First-principles data

1. Co3Ti2Sc in P4/mmm, Au_Co defect (13-fold site), 1 in 12: DFT-PBEsol ΔE_sub 0.1 eV
2. FeHf5Sb2 in C2/c, Zn_Fe defect, 1 in 4: DFT (LDA) (remark: doubtful: it includes the strain energy of another functional's geometry) ΔE_sub 0.3 eV
3. IrW3Ta4 in Pmmm, Zr_Ta defect (next to 2 Ir and 6 W), 1 in 16: PET-OMat-S (machine-learned potential) ΔE_sub 0.3 eV
4. 3R-indium monoselenide, Li_Se defect (site 1 of 2), 1 in 14: rVV10 (remark: doubtful) ΔE_sub 1.1 eV
5. ordered GaAs0.25Sb0.75 in P-4m2, Si_Ga defect (next to 2 As and 2 Sb), 1 in 16: DFT (LDA) (remark: doubtful: it includes the strain energy of another functional's geometry) ΔE_sub 1.1 eV
6. ordered Ge2.5Si1.5C3 in Cm, As_Si defect (site 3 of 3), 1 in 9: DFT-PBEsol ΔE_sub 2.0 eV
7. MnB2 (manganese diboride) in P6/mmm, Al_B defect, 1 in 16: optB86b-vdW (remark: doubtful: it includes the strain energy of another functional's geometry) ΔE_sub 3.4 eV
8. chalcopyrite CuInSe2 in I-42d, Sb substituting for In, 1 in 8: PET-MAD-S 1.6 (machine-learned potential) ΔE_sub 2.1 eV